{"compound": "TiNbZr4Zn6", "space_group": "I4/mmm", "method": "DFT (LDA)", "remark": "doubtful: it includes the strain energy of another functional's geometry", "energy of mixing from TiZr2Zn3 and NbZr2Zn3 in the P4/mmm structure [meV/atom]": 11.61}